formula	case	method	remark	result
wurtzite CdSe (P63mc) with an Ga-for-Cd substitution level of 2.78%, 4.9×10²⁰ per cm³	periodic doping, neutral charge state, lattice vectors held at pristine r2SCAN+rVV10 values, SOC off	HSE06 on r²SCAN geometries	this method missed its lab check	theoretical change in the band gap (undoped host with as many electrons in jellium) -0.058 eV; rise of the absorption edge (undoped host with as many electrons in jellium) 1.222 eV; optical effective mass (undoped host with as many electrons in jellium) 0.312 m_e; unscreened plasma energy (undoped host with as many electrons in jellium) 1.47 eV
α-Ga2O3 (R-3c) with Sn on 1.56% of the Ga sites (6.5×10²⁰ cm⁻³)	periodic array of neutral dopants, at the undoped r2SCAN lattice, no spin-orbit coupling	LAK on r²SCAN geometries	the same calculation in HSE06 missed its lab check	theoretical change in the band gap (undoped host with as many electrons in jellium) -0.006 eV; optical effective mass (undoped host with as many electrons in jellium) 0.376 m_e; unscreened plasma energy (undoped host with as many electrons in jellium) 1.54 eV
ZnO (P63mc) with La on 1.39% of the Zn sites (5.9×10²⁰ cm⁻³)	periodic array of neutral dopants, at the undoped r2SCAN lattice, no spin-orbit coupling	LAK on r²SCAN geometries	the same calculation in HSE06 missed its lab check	theoretical change in the band gap (undoped host with as many electrons in jellium) -0.004 eV; rise of the absorption edge (undoped host with as many electrons in jellium) 0.920 eV; optical effective mass (undoped host with as many electrons in jellium) 0.398 m_e; unscreened plasma energy (undoped host with as many electrons in jellium) 1.43 eV
c-SrTiO3:H (Pm-3m) with H_O on 2.08% of O sites, 1.0×10²¹ cm⁻³	periodic neutral impurities, r2SCAN lattice of the undoped host, spin-orbit coupling neglected	HSE06 on r²SCAN geometries	this method missed its lab check	theoretical change in the band gap (undoped host with as many electrons in jellium) 0.056 eV; optical effective mass (undoped host with as many electrons in jellium) 0.682 m_e; unscreened plasma energy (undoped host with as many electrons in jellium) 1.46 eV
cubic SrTiO3 (Pm-3m) containing 6.2×10²⁰ cm⁻³ substitutional Ta on Ti sites (3.7% site fraction)	periodic neutral impurities, r2SCAN lattice of the undoped host, spin-orbit coupling neglected	r2SCAN	the same calculation in HSE06 missed its lab check; forms that distort the whole host were lower	theoretical change in the band gap (undoped host with as many electrons in jellium) 0.052 eV; optical effective mass (undoped host with as many electrons in jellium) 0.717 m_e; unscreened plasma energy (undoped host with as many electrons in jellium) 1.09 eV
wz-CdSe (P6_3mc) with I substituting on 6.25% of the Se sites, 1.1×10²¹ cm⁻³	periodic doping, neutral charge state, lattice vectors held at pristine r2SCAN+rVV10 values, SOC off	LAK on r²SCAN geometries	the same calculation in HSE06 missed its lab check	theoretical change in the band gap (undoped host with as many electrons in jellium) -0.008 eV; rise of the absorption edge (undoped host with as many electrons in jellium) 1.495 eV; optical effective mass (undoped host with as many electrons in jellium) 0.472 m_e; unscreened plasma energy (undoped host with as many electrons in jellium) 1.79 eV
InAlP2:Te (space group P-4m2) with Te substituting 1.56% of P, [Te_P] = 3.4×10²⁰ cm⁻³	ordered alloy supercell, periodic charge-neutral doping, pristine r2SCAN lattice constants, SOC not included	LAK on r²SCAN geometries	the same calculation in HSE06 missed its lab check	theoretical change in the band gap (undoped host with as many electrons in jellium) 0.001 eV
Re-substituted In2O3 (Ia-3, 3.12% of In atoms replaced, dopant density 9.5×10²⁰ cm⁻³)	neutral dopant in a periodic supercell, site coordinated by 6 O, undoped r2SCAN lattice parameters, site symmetry -3, without SOC	LAK on r²SCAN geometries	the same calculation in HSE06 missed its lab check	theoretical change in the band gap (undoped host with as many electrons in jellium) -0.006 eV; rise of the absorption edge (undoped host with as many electrons in jellium) 1.180 eV; optical effective mass (undoped host with as many electrons in jellium) 0.392 m_e; unscreened plasma energy (undoped host with as many electrons in jellium) 1.83 eV
hexagonal 2H-MoTe2 (P63/mmc) with Te sites 2.08% occupied by Sb (5.4×10²⁰ dopants/cm³)	layered bulk, neutral dopants in a periodic supercell, undoped r2SCAN+rVV10 lattice parameters, without SOC	TASK on r²SCAN+rVV10 geometries	the same calculation in HSE06 missed its lab check	theoretical change in the band gap (undoped host with as many holes in jellium) 0.003 eV
γ-InSe (R3m) with Si on 3.12% of the In sites (5.3×10²⁰ cm⁻³)	bulk layered crystal, periodic array of neutral dopants, site beside 3 Se and 1 In (in its layer's upper half, along z), at the undoped r2SCAN+rVV10 lattice, site symmetry 3m, no spin-orbit coupling	HSE06 on r²SCAN+rVV10 geometries	this method missed its lab check; another form is close in energy, and other methods may prefer it	theoretical change in the band gap (undoped host with as many electrons in jellium) -0.030 eV
Ti-doped InGaZnO4 (R3m, 4% of Zn sites, 4.9×10²⁰ cm⁻³)	crystal with separate Ga and Zn layers, neutral dopants in a periodic supercell, undoped r2SCAN lattice parameters, without SOC	TASK on r²SCAN geometries	the same calculation in HSE06 missed its lab check	theoretical change in the band gap (undoped host with as many electrons in jellium) -0.027 eV; rise of the absorption edge (undoped host with as many electrons in jellium) 1.041 eV; optical effective mass (undoped host with as many electrons in jellium) 0.417 m_e; unscreened plasma energy (undoped host with as many electrons in jellium) 1.80 eV